First-principles data

HSE06 predicts that LiZn2BS4 in I-4 has a calculated least direct gap of 3.94 eV, a density of 3.34 g/cm³ and an energy above competing phases of 50 meV/atom.
HSE06 predicts that sodium aluminum dioxide in Cm has a calculated least direct gap of 4.64 eV.